Computed values

We ran DFT-HSE06 on near-interface O interstitial in the o-Hf0.5Zr0.5O2(100)/a-SiO2 stack (5.6 Å into the orthorhombic Hf0.5Zr0.5O2 from interface 2, bonded to 2 Hf + 1 O at charge 0, bonded to 2 Hf + 1 Zr at charge -2) (remark: one site in one model; a metastable level; this method missed its lab check) and found that its transition level above valence band of orthorhombic Hf0.5Zr0.5O2 (0/-1) is 2.88 eV, its transition level below conduction band of orthorhombic Hf0.5Zr0.5O2 (0/-1) is 2.69 eV, its transition level above valence band of amorphous SiO2 (0/-1) is 3.25 eV, its transition level below conduction band of amorphous SiO2 (0/-1) is 4.22 eV, its transition level above valence band of orthorhombic Hf0.5Zr0.5O2 (-1/-2) is 1.76 eV and its transition level below conduction band of orthorhombic Hf0.5Zr0.5O2 (-1/-2) is 3.81 eV.
When an O vacancy with added N near the interface of orthorhombic Hf0.5Zr0.5O2(100) on amorphous Al2O3 (0.0 Å into the amorphous Al2O3 from interface 1) is calculated with HISS (remark: one site in one model; the same calculation in HSE06 missed its lab check), the transition level above valence band of orthorhombic Hf0.5Zr0.5O2 (+2/+1) is 2.52 eV, the transition level above valence band of orthorhombic Hf0.5Zr0.5O2 (+1/0) is 2.89 eV and the transition level above valence band of orthorhombic Hf0.5Zr0.5O2 (0/-1) is 3.18 eV.